First-principles data

formula; space group; functional; Drude plasma energy ħΩ_p [eV]; v_F,rms [×10⁵ m/s]; product of resistivity and mean free path [×10⁻¹⁶ Ω m²]; lowest Drude plasma frequency [eV]; ħω_p (max) [eV]; ρ × λ (best axis) [×10⁻¹⁶ Ω m²]
Ta2ReBe2; P4/mbm; r²SCAN; 3.90; 5.14; 17.4; 3.12; 5.12; 10.3